We ran r2SCAN on Cu_Ni in MnNiP in P-62m (16.7% Cu) and found that its electronic DOS in a window of about ±0.4 eV centered on the Fermi energy is 0.581 states/eV per atom, its net spin magnetization integrated over the cell is 17.06 μB and its largest local magnetic moment (spin contribution) is 2.981 μB. We ran PBE on CrNbS4 in Cm and found that its electronic DOS in a window of about ±0.2 eV centered on the Fermi energy is 0.428 states/eV per atom, its spin polarization near the Fermi level is -48.40 % and its largest local magnetic moment (spin contribution) is 0.683 μB.